Computed values

bare (110) face of molybdenum, reaction [CH3O3S]* + Mo(CO)6 → [CH3O3S]Mo(CO)5* + CO at a full inhibitor layer of methanesulfonic acid (bound by MeSO3H → CH3SO3* + ½ H2; 5.9 per nm²), less one molecule per cell,, 10 Pa gas pressure, 1.54 nm² cell
functional: transition-state theory on optB88-vdW//r²SCAN+rVV10
remark: not checked against measurements; the reference layer relaxed to a lower form; with estimated vibrations
log10 of the site-normalized net reaction rate in s⁻¹ at 150 °C, with competing channels neglected: -9.1
log10 of the site-normalized net reaction rate in s⁻¹ at 250 °C, with competing channels neglected: -8.1
log10 of the site-normalized net reaction rate in s⁻¹ at 350 °C, with competing channels neglected: -7.3

hydroxylated ($\bar{1}$11) surface of monoclinic ZrO$_2$, with 4.5 bridging OH groups per nm², reaction O-H* + RuCp2 → O-Ru(C5H5)* + CpH (RuCp2 = bis(cyclopentadienyl)ruthenium), 10 Pa gas pressure, 1.33 nm² cell
functional: transition-state theory on r²SCAN+rVV10
remark: this method missed its lab check on sticking probabilities; an upper limit
log10 of the site-normalized net reaction rate in s⁻¹ at 150 °C, with competing channels neglected: -14.3
log10 of the site-normalized net reaction rate in s⁻¹ at 250 °C, with competing channels neglected: -11.6
log10 of the site-normalized net reaction rate in s⁻¹ at 350 °C, with competing channels neglected: -9.8
log10 of the site-normalized net reaction rate in s⁻¹ at 450 °C, with competing channels neglected: -8.5

amorphous Al2O3 with 7.2 OH per nm², reaction CHO2* + H* → HCOOH at a full inhibitor layer of HCOOH (bound by HCOOH + OH* → CHO2* + H2O; 4.5 per nm²), 1.11 nm² cell
functional: transition-state theory on HSE06-D3(BJ)//r²SCAN+rVV10
remark: r2SCAN+rVV10 missed its lab check on layers' densities and losses; one patch of a glass that a learned potential made; other bonds change too; the loss may only thin the layer; the slab has a lower form
log10 of the site-normalized net reaction rate in s⁻¹ at 150 °C, with competing channels neglected: 0.2
log10 of the site-normalized net reaction rate in s⁻¹ at 250 °C, with competing channels neglected: 3.1
log10 of the site-normalized net reaction rate in s⁻¹ at 350 °C, with competing channels neglected: 4.8
log10 of the site-normalized net reaction rate in s⁻¹ at 450 °C, with competing channels neglected: 6.0

bare (0001) face of ruthenium, reaction [C4H10O3P]H* + HfI4 → [C4H10O3P]HfI3* + HI at a full inhibitor layer of butylphosphonic acid (bound by BuPO3H2 → PC4H10O3* + ½ H2; 5.7 per nm²), 10 Pa gas pressure, 1.57 nm² cell
functional: transition-state theory on r²SCAN+rVV10
remark: not checked against measurements; from a constrained structure, not a true saddle; the final products' energy is unknown; the reference layer relaxed to a lower form; with estimated vibrations
log10 of the site-normalized net reaction rate in s⁻¹ at 150 °C, with competing channels neglected: -43.4
log10 of the site-normalized net reaction rate in s⁻¹ at 250 °C, with competing channels neglected: -35.4
log10 of the site-normalized net reaction rate in s⁻¹ at 350 °C, with competing channels neglected: -30.0

non-crystalline Si$_3$N$_4$ with 4.3 surface NH$_2$ and 4.3 surface NH per square nanometer, reaction N-H* + Ru(chd)(CO)3 → N-Ru(CO)3(chd·H)* (Ru(chd)(CO)3 = tricarbonyl(1,3-cyclohexadiene)ruthenium), 10 Pa gas pressure, 1.16 nm² cell
functional: transition-state theory on rev-vdW-DF2//r²SCAN+rVV10
remark: this method missed its lab check on sticking probabilities; a lower path may exist; its edge-sharing tetrahedra may be unusually reactive; one patch of a glass that a learned potential made; the product can fall back, so it assumes a further step that takes 1 s; the slab has a lower form; with estimated vibrations
log10 of the site-normalized net reaction rate in s⁻¹ at 150 °C, with competing channels neglected: -21.5
log10 of the site-normalized net reaction rate in s⁻¹ at 250 °C, with competing channels neglected: -20.0
log10 of the site-normalized net reaction rate in s⁻¹ at 350 °C, with competing channels neglected: -19.0
log10 of the site-normalized net reaction rate in s⁻¹ at 450 °C, with competing channels neglected: -18.2

bare (110) face of tungsten, reaction Ta(NtBu)(NMe2)3 → Ta(NtBu)(NMe2)2* + NMe2* (Ta(NtBu)(NMe2)3 = (tert-butylimido)tris(dimethylamido)tantalum) at a full inhibitor layer of butanethiol (bound by BuSH → C4H9* + S* + ½ H2; 2.7 per nm²), 10 Pa gas pressure, 1.48 nm² cell
functional: transition-state theory on r²SCAN+rVV10
remark: not checked against measurements; the inhibitors move aside, over an unknown barrier; the product can fall back, so it assumes a further step that takes 1 s; with estimated vibrations
log10 of the site-normalized net reaction rate in s⁻¹ at 150 °C, with competing channels neglected: -14.2
log10 of the site-normalized net reaction rate in s⁻¹ at 250 °C, with competing channels neglected: -15.1
log10 of the site-normalized net reaction rate in s⁻¹ at 350 °C, with competing channels neglected: -15.7

amorphous SiO$_2$ with 4.1×10¹⁴ OH/cm², reaction [CO2]H* + RuO4 → [CO2]ORuO2(OH)* at a full inhibitor layer of HCOOH (bound by HCOOH + OH* → CHO2* + H2O; 4.1 per nm²), 10 Pa gas pressure, 1.45 nm² cell
functional: transition-state theory on r²SCAN+rVV10
remark: not checked against measurements; an unconfirmed saddle; one patch of a glass that a learned potential made; the slab has a lower form; with estimated vibrations
log10 of the site-normalized net reaction rate in s⁻¹ at 150 °C, with competing channels neglected: -1.0
log10 of the site-normalized net reaction rate in s⁻¹ at 250 °C, with competing channels neglected: -0.9
log10 of the site-normalized net reaction rate in s⁻¹ at 350 °C, with competing channels neglected: -0.8

amorphous HfO$_2$ with 6.7×10¹⁴ OH/cm², reaction HfCl4 → HfCl3* + Cl* at a full inhibitor layer of HCOOH (bound by HCOOH + OH* → CHO2* + H2O; 6.7 per nm²), less one molecule per cell,, 10 Pa gas pressure, 1.19 nm² cell
functional: transition-state theory on HSE06-D3(BJ)//r²SCAN+rVV10
remark: not checked against measurements; from a constrained structure, not a true saddle; one patch of a glass that a learned potential made; other bonds change too; the product can fall back, so it assumes a further step that takes 1 s; with estimated vibrations
log10 of the site-normalized net reaction rate in s⁻¹ at 150 °C, with competing channels neglected: 1.4
log10 of the site-normalized net reaction rate in s⁻¹ at 250 °C, with competing channels neglected: 2.5
log10 of the site-normalized net reaction rate in s⁻¹ at 350 °C, with competing channels neglected: 0.6

TiN(100) (clean surface), reaction [C6H13S]* + Ru(EtCp)2 → EtCp* + [C6H13S]Ru(EtCp) (Ru(EtCp)2 = bis(ethylcyclopentadienyl)ruthenium) at a full inhibitor layer of hexanethiol (bound by HexSH → C6H13S* + ½ H2; 5.6 per nm²), less one molecule per cell,, 10 Pa gas pressure, 1.78 nm² cell
functional: transition-state theory on rev-vdW-DF2//r²SCAN+rVV10
remark: not checked against measurements; from a constrained structure, not a true saddle; the final products' energy is unknown; with estimated vibrations
log10 of the site-normalized net reaction rate in s⁻¹ at 150 °C, with competing channels neglected: -67.3
log10 of the site-normalized net reaction rate in s⁻¹ at 250 °C, with competing channels neglected: -54.6
log10 of the site-normalized net reaction rate in s⁻¹ at 350 °C, with competing channels neglected: -45.9

disordered RuO$_2$/Ru(0001) with 3.8 OH nm⁻², a stand-in for ruthenium's native oxide, reaction O-H* + Ru(tmm)(CO)3 → O-Ru(CO)3(tmm·H)* (Ru(tmm)(CO)3 = tricarbonyl(trimethylenemethane)ruthenium) at a full inhibitor layer of aniline (bound by aniline + OH* → C6H6N* + H2O; 3.8 per nm²), less one molecule per cell,, 10 Pa gas pressure, 1.57 nm² cell
functional: transition-state theory on rev-vdW-DF2//r²SCAN+rVV10
remark: not checked against measurements; its electronic state is in doubt; one patch of a glass that a learned potential made; other bonds change too; the product can fall back, so it assumes a further step that takes 1 s; with estimated vibrations
log10 of the site-normalized net reaction rate in s⁻¹ at 150 °C, with competing channels neglected: -13.8
log10 of the site-normalized net reaction rate in s⁻¹ at 250 °C, with competing channels neglected: -13.8
log10 of the site-normalized net reaction rate in s⁻¹ at 350 °C, with competing channels neglected: -13.9

bare (111) face of platinum, reaction Hf(NMe2)4 → C8H23HfN4* + H* (by C-H scission; Hf(NMe2)4 = tetrakis(dimethylamido)hafnium) at a full inhibitor layer of (dimethylamino)trimethylsilane (bound by SiMe3(NMe2) → SiC5H14N* + ½ H2; 1.8 per nm²), 10 Pa gas pressure, 1.67 nm² cell
functional: transition-state theory on r²SCAN+rVV10
remark: not checked against measurements; assumes that the H is carried off; from a constrained structure, not a true saddle; with estimated vibrations
log10 of the site-normalized net reaction rate in s⁻¹ at 150 °C, with competing channels neglected: -3.3
log10 of the site-normalized net reaction rate in s⁻¹ at 250 °C, with competing channels neglected: -3.9
log10 of the site-normalized net reaction rate in s⁻¹ at 350 °C, with competing channels neglected: -4.2

model native oxide of Mo: a-MoO$_3$, 4.1 OH nm⁻², reaction O-H* + MoCl5 → O-MoCl4* + HCl at a full inhibitor layer of 3-hexyne (bound by hexyne + H* → C6H11*; 2.7 per nm²), less one molecule per cell,, 10 Pa gas pressure, 1.46 nm² cell
functional: transition-state theory on optB88-vdW//r²SCAN+rVV10
remark: not checked against measurements; from a constrained structure, not a true saddle; one patch of a glass that a learned potential made; the constraint may raise the top; the products lie above the transition state; with estimated vibrations
log10 of the site-normalized net reaction rate in s⁻¹ at 250 °C, with competing channels neglected: 3.8
log10 of the site-normalized net reaction rate in s⁻¹ at 400 °C, with competing channels neglected: 3.3
log10 of the site-normalized net reaction rate in s⁻¹ at 550 °C, with competing channels neglected: 2.8

bare Cu(111), reaction C6H6 → C6H5* + H* (by C-H scission), 0.88 nm² cell, gas at 10 Pa
functional: transition-state theory on r²SCAN+rVV10
remark: this method missed its lab check on sticking probabilities; assumes that the H is carried off
log10 of the site-normalized net reaction rate in s⁻¹ at 150 °C, with competing channels neglected: -6.1
log10 of the site-normalized net reaction rate in s⁻¹ at 250 °C, with competing channels neglected: -4.6
log10 of the site-normalized net reaction rate in s⁻¹ at 350 °C, with competing channels neglected: -3.5
log10 of the site-normalized net reaction rate in s⁻¹ at 450 °C, with competing channels neglected: -2.7

amorphous Ta2O5 with 4.7 OH per nm², reaction C4H10O3P* + H2 → BuPO3H2 + H* at a full inhibitor layer of butylphosphonic acid (bound by BuPO3H2 + OH* → PC4H10O3* + H2O; 4.7 per nm²), 1.27 nm² cell, gas at 10 Pa
functional: transition-state theory on HSE06-D3(BJ)//r²SCAN+rVV10
remark: r2SCAN+rVV10 missed its lab check on layers' densities and losses; one patch of a glass that a learned potential made; the loss may only thin the layer; the reference surface relaxed to a lower form; the slab has a lower form
log10 of the site-normalized net reaction rate in s⁻¹ at 150 °C, with competing channels neglected: -19.8
log10 of the site-normalized net reaction rate in s⁻¹ at 250 °C, with competing channels neglected: -13.9
log10 of the site-normalized net reaction rate in s⁻¹ at 350 °C, with competing channels neglected: -9.9
log10 of the site-normalized net reaction rate in s⁻¹ at 450 °C, with competing channels neglected: -7.0

bare C54-phase TiSi$_2$(001), reaction Ru(dmbd)(CO)3 → C9H9O3Ru* + H* (by C-H scission; Ru(dmbd)(CO)3 = tricarbonyl(2,3-dimethylbutadiene)ruthenium), 10 Pa gas pressure, 1.57 nm² cell
functional: transition-state theory on r²SCAN+rVV10
remark: this method missed its lab check on sticking probabilities; assumes that the H is carried off; other bonds change too; the slab has a lower form
log10 of the site-normalized net reaction rate in s⁻¹ at 150 °C, with competing channels neglected: -0.9
log10 of the site-normalized net reaction rate in s⁻¹ at 250 °C, with competing channels neglected: 1.5
log10 of the site-normalized net reaction rate in s⁻¹ at 350 °C, with competing channels neglected: 3.1
log10 of the site-normalized net reaction rate in s⁻¹ at 450 °C, with competing channels neglected: 3.9

amorphous Si$_2$N$_2$O (1.7 NH$_2$/nm², 3.4 OH/nm², 3.4 NH/nm²), reaction O-H* + SiHCl3 → O-SiHCl2* + HCl, 10 Pa gas pressure, 1.18 nm² cell
functional: transition-state theory on HSE06-D3(BJ)//r²SCAN+rVV10
remark: r2SCAN+rVV10 missed its lab check on sticking probabilities; includes a surface proton's move; its edge-sharing tetrahedra may be unusually reactive; one patch of a glass that a learned potential made; the adsorbed by-product has given its proton to another atom; the slab has a lower form
log10 of the site-normalized net reaction rate in s⁻¹ at 150 °C, with competing channels neglected: 2.6
log10 of the site-normalized net reaction rate in s⁻¹ at 250 °C, with competing channels neglected: 1.8
log10 of the site-normalized net reaction rate in s⁻¹ at 350 °C, with competing channels neglected: 1.2
log10 of the site-normalized net reaction rate in s⁻¹ at 450 °C, with competing channels neglected: 0.9